DFT results

* Na₃Ba₂SrP₃ in Amm2: PBE calculated energy gap 1.07 eV
* Laves phase KBi₂, neutral V(Bi), supercell of 24 atoms: PBE average outward displacement of the defect's nearest neighbors 0.027 angstrom, largest atomic shift in the host crystal 0.060 angstrom
* TaSiC₂ in P3m1, neutral Si(Ta) (site 1 of 3), supercell of 36 atoms: PBEsol average outward displacement of the defect's nearest neighbors -0.181 angstrom, largest atomic shift in the host crystal 0.193 angstrom
* Mg₅ZnO₆ in P4̄m2: rigid-ion Morse (force field) mixing energy relative to MgO and ZnO in the Pm3̄n structure 0.188 meV per atom
* face-centered cubic copper: r2SCAN+D3(BJ) near-Fermi-level density of states (DOS, window half-width ≈ 0.2 eV) 0.291 states/eV per atom, mean Fermi velocity ⟨v_F⟩ 11.39 10⁵ m/s
* half-Heusler HfNiSi(110) surface, 6.1 Å thick: PBEsol surface formation energy 2.55 J m-2
* hexagonal PtSn(112̄0) surface, 8.2 Å thick: LDA (remark: doubtful: it includes the strain energy of another functional's geometry) surface formation energy 1.35 J m-2
* InBP₂ in R3m: PET-OMat-S (machine-learned potential) volume per atom 18.3 Å³ per atom
* ReSTe in R3m: PBE+D3(BJ) a 3.230 angstrom, cell parameter along the c axis 20.03 angstrom, calculated density 9.520 g cm⁻³, nearest-neighbor distance averaged over all atoms 2.501 angstrom, mean interlayer distance 6.677 angstrom
* Ge₂N₂O(010) surface in Cmc2₁, 11.6 Å thick: HSE06@PBE ionization energy 7.50 eV
* Sn2SiGe3 in Cm: PET-MAD-S 1.6 (machine-learned potential) volume per atom 26.3 Å³ per atom
* Fe₂CoPt₂Ni₃ in C2/m: vdW-DF-cx (remark: doubtful: it includes the strain energy of another functional's geometry) ΔH_f -0.09 eV atom⁻¹